First-principles data

SnIn₄Te₅ (space group I4/mmm, tetragonal) by MACE-MPA-0 (machine-learned potential) -> formation enthalpy -0.31 eV/atom